First-principles data

K8NaLi3Sb4 (Imm2) | r²SCAN | CBM effective mass 0.19 m_e
C6H22Br4N2Sn (#2), pressure: 2 GPa | HSE06+D3(BJ) (remark: doubtful) | hole conductivity effective mass (directional harmonic mean) 2.296 m_e
Cu5AgNi2 (#12) | PBEsol | density of states N(E) averaged over approximately EF ± 0.2 eV 0.553 states/eV per atom | near-EF spin polarization -5.53 % | largest local spin magnetic moment μ_spin 0.099 μB
ordered In0.6Al0.4P0.4Sb0.6 (#160) | HSE06 | calculated energy band gap 0.32 eV
ZnMgRu2Cr (#59), +1.5% (100) biaxial strain | HSE06 | average volume per atom 14.3 Å^3/atom
Sr4Sb2O (#107) | SevenNet-l3i5 (machine-learned potential) | single-crystal elastic constant C44 15.59 GPa | Poisson's ratio (Hill) 0.292 | speed of sound (longitudinal, polycrystalline) 3.634 km s⁻¹ | transverse sound velocity vt of the polycrystalline aggregate 1.971 km s⁻¹ | Debye temperature derived from elastic moduli 207.9 K
VB4 (Immm) | PBEsol | formation enthalpy -0.34 eV/atom
L10 CuAu, -1.5% (100) biaxial strain | MACE-MPA-0 (machine-learned potential) | E_strain 1.957 meV atom⁻¹ | mean in-plane stress σ∥ (positive = tensile) -1.303 GPa